Computed values

Compound, Space group, System, Method, DOS within ~0.4 eV of E_F [states/eV per atom]
Zr2Ir3In2, R-3m, "neutral Ir vacancy (11-fold site), 28-atom cell", LDA, 0.424
tetragonal BaBi4Cl2O6, "I4/mmm, #139", "I_{Cl}, 1 in 4", PBEsol+D3(BJ), 0.173
tetragonal CuIrO4, "I41md, #109", -, HISS, 0.163
rhombohedral AuCa4Pd2, "R-3m, #166", -, r²SCAN, 0.489